| Crystal | Symmetry | Case | Functional | Remark | Result | measured |
|---|---|---|---|---|---|---|
| GeS2 | Pc | Ru substituting for Ge (site 5 of 6), 1 in 12 | DFT-HSE06 | - | computed largest eigenvalue gap in the neighborhood of the Fermi level 1.883 eV; computed E_LUMO − E_HOMO 1.883 eV | undoped GeS2 (amorphous): optical gap 3.07 eV |
| (0 1 0) Sr₆N₂OF₃ surface | C2/m, no. 12 | 11.1 Å film | MS1 | doubtful: the average over energy may be far from the value at the Fermi level itself, and can even change the other way | density of electronic states g(E) within roughly 0.2 eV on either side of the Fermi level 0.187 states/eV per atom | - |
| In3Ga2As5 | C2 | (100) surface, 9.4 Å film | DFT-HSE06 | doubtful: the cells may differ in a second way, such as a distortion that only some of them made, so their differences needn't come from the stated change | computed min. direct gap 1.496 eV | - |
| (101̄0) NaLuO₂ surface | R3̄m, no. 166 | 3.8 Å film | DFT-PBEsol | - | E_vac − E_VBM 3.31 eV | - |